DFT results

With DFT (r2SCAN), we obtain for CoHf2N2 (space group I4/mmm) a modulus of elasticity in shear of 169 GPa and an E of 417 GPa.
With DFT (r2SCAN), we obtain for yttrium scandate (space group Ibca) a modulus of elasticity in shear of 74 GPa and an E of 192 GPa.
Calculations on Fe5Co6Ge (space group Immm) with DFT (r2SCAN) yield a modulus of elasticity in shear of 113 GPa and an E of 285 GPa.
With DFT (r2SCAN), we obtain for NiAuF6 (space group P-1) a modulus of elasticity in shear of 26 GPa and an E of 65 GPa.
With DFT (r2SCAN), we obtain for Hf3RhO (space group Cmcm) a modulus of elasticity in shear of 85 GPa and an E of 222 GPa.
With DFT (r2SCAN), we obtain for Ba2GaSn3 (space group Cm) a modulus of elasticity in shear of 25 GPa and an E of 62 GPa.
With r²SCAN+rVV10, we obtain for CuIn4 (space group Im-3m) a modulus of elasticity in shear of 25 GPa and an E of 66 GPa.
Calculations on Sr3Pd2Zn2P4 (space group P-3m1) with DFT (r2SCAN) yield a modulus of elasticity in shear of 41 GPa and an E of 104 GPa.